Simulation summary

According to r²SCAN+U, MgFeSiO4 olivine has a Mg RMS displacement per axis at 298 K of 0.076 Å, a Fe RMS displacement per axis at 298 K of 0.073 Å, a Si RMS displacement per axis at 298 K of 0.063 Å and an O RMS displacement per axis at 298 K of 0.076 Å.